Crystal, Symmetry, System, Method, Computed energy band gap [eV]
NbTi2C2Si, P-6m2, -, LDA, 0.00
Ti4PtNi3Si4, Pm, -2.4% biaxial strain in the (001) plane, vdW-DF-cx, 0.00
HfTi3N4, Pm-3m, on the lattice of Ti3CrN4, vdW-DF-C09, 0.00
Br2NbSSe, -, sheet, PBE0@PBE, 3.06